Calculated properties

Q: What does transition-state theory with Eckart tunneling on r2SCAN-D4//ωB97X-D3(BJ) give for the gas-phase oxidative addition WCp2 + HCl → WHCp2Cl (remark: the same calculation in ωB97M-V missed its lab check on rates; needs a change of spin, so may be far slower; overstated, as the saddle lies below the reactants; may be far slower at low pressure; strong spin-orbit coupling is left out)?
A: The log10 k_HPL (triplet pathway, T = 100 °C, k in cm³/molecule/s) is -9.5, the log10 k_HPL (triplet pathway, T = 200 °C, k in cm³/molecule/s) is -9.8, the log10 k_HPL (triplet pathway, T = 300 °C, k in cm³/molecule/s) is -10.2 and the log10 k_HPL (triplet pathway, T = 400 °C, k in cm³/molecule/s) is -10.6.

Q: What does transition-state theory with Eckart tunneling on ωB97M-V//ωB97X-D3(BJ) give for the gas-phase reaction Hf(CH3)2Cp2 + Si(OH)2(OSiH3)2 → Hf(OSi(OH)(OSiH3)2)(CH3)Cp2 + CH4 (second reactant: a molecular model of a geminal silanol; surface modeled: silica) (remark: not checked against measurements)?
A: The common logarithm of the high-pressure limiting rate coefficient in cm³ molecule⁻¹ s⁻¹ at 100 °C is -18.7, the common logarithm of the high-pressure limiting rate coefficient in cm³ molecule⁻¹ s⁻¹ at 200 °C is -18.6, the common logarithm of the high-pressure limiting rate coefficient in cm³ molecule⁻¹ s⁻¹ at 300 °C is -18.6 and the common logarithm of the high-pressure limiting rate coefficient in cm³ molecule⁻¹ s⁻¹ at 400 °C is -18.5.